## gas-phase reaction Be(NMe2)2 → Be(NMe2) + NMe2
PBE0-D3(BJ) results
remark: not checked against measurements
bond dissociation enthalpy at 298 K: 405.1 kJ mol⁻¹
reaction entropy change at 298 K, 1 bar: 187 J/(mol K)

## reaction AlH3(N(CH3)3)* → AlH2(N(CH3)3)* + H* on Al-terminated θ-CuAl2(001) precovered with 1.1 acac per nm², 1.83 nm² cell, acac: acetylacetonate
RPBE//rev-vdW-DF2 results
energy barrier for the surface reaction from the adsorbed initial state: 0.60 eV
apparent activation energy relative to the gas-phase reactant: -0.18 eV

## amorphous multicomponent oxide with In, Ga and Zn cations in a mole ratio of 2:2:1, O atom (of a hydroxyl; neighbours Ga at 1.88 Å (which has 4 O), Ga at 1.96 Å (4 O); H at 0.991 Å; 0.99 Å from the defect) at interstitial H (charge +1; as a hydroxyl; nearest metals Ga at 2.4 Å, Ga at 2.4 Å, In at 2.9 Å, In at 3.1 Å and Ga at 3.1 Å)
DFT (r2SCAN) results
remark: such values missed their lab check; a learned potential made the glass
electric quadrupole coupling constant C_Q of the O-17 nucleus: 6.73 MHz
quadrupolar asymmetry parameter ηQ: 0.69

## reaction SiH3OC(CH3)(CHC(CH3)(O))* → SiH2OC(CH3)(CHC(CH3)(O))* + H* on Sc/Si-terminated ScSi(010) (axes c < a < b)
harmonic transition-state theory on RPBE//rev-vdW-DF2 results
remark: it probably has a faster way to split
log10 of the reactive sticking coefficient at 300 °C: 0.0

## amorphous multicomponent oxide with In, Ga and Zn cations in a mole ratio of 1:3:6, O atom (neighbours Ga at 1.82 Å (which has 4 O), Ga at 1.83 Å (4 O), Zn at 2.17 Å (5 O); 2.45 Å from the defect) at interstitial H (charge -1; as H on metal; nearest metals Ga at 1.6 Å, Zn at 1.9 Å, Zn at 2.6 Å, Ga at 2.7 Å and Ga at 3.1 Å)
DFT (r2SCAN) results
remark: such values missed their lab check; a learned potential made the glass; usually not the lowest form at this charge
electric quadrupole coupling constant C_Q of the O-17 nucleus: 5.48 MHz
quadrupolar asymmetry parameter ηQ: 0.84

## 2H-MoSe2 in P63/mmc, Zn on Mo's site
DD-RSH-CAM results
dNN(Zn–Se) at q = -2: 2.57 angstrom
displacement of Zn from the lattice site in charge state -2: 0.08 angstrom

## gaseous VCl3(NMe2), name: trichloro(dimethylamido)vanadium
B2GP-PLYP-D3(BJ)//ωB97X-D3(BJ) results
remark: not checked against measurements; spin-contaminated
ionisation energy (vertical): 8.17 eV
vertical electron affinity: 2.87 eV
adiabatic electron affinity: 3.41 eV

## Si(100)-(2×1), with one H on each dimer atom, etch step (*Si)SiCl3 → *SiCl + SiCl2(g) (SiCl2 leaving; once the site has reacted with 2 HCl), 1.18 nm² cell
r2SCAN+rVV10 results
ZPE(TS) − ZPE(IS): -0.05 eV
zero-point energy correction to the reaction energy, products separated: -0.07 eV